Calculated properties

## amorphous HfO2 with a surface OH density of 6.7 nm⁻², surface Hf atom (bonded to 6 O, and to F of the adsorbate; 3.3 Å below the adsorbate-free surface's top heavy atom; one of 2 alike) beside reacted F2 (split into 2 × F (on Hf)), coverage = 0.84/nm2
PBEsol ΔSCF on r2SCAN+rVV10 geometries results
remark: its lab check passed, but had no case like this; one small patch, and a learned potential made the glass; its calibration, in a metal, may not carry over; other products may be lower; less sure for a transition metal in a compound
hafnium 4f7/2 ionisation energy referred to the adsorbate-free surface's vacuum level after calibration against a single measured line: 20.47 eV